Computed values

DFT-PBE predicts that Nb$_{2}$TaK$_{3}$O$_{9}$ (space group Cmmm) (remark: doubtful: it includes the strain energy of another functional's geometry) has an energy of formation of -2.6 eV per atom.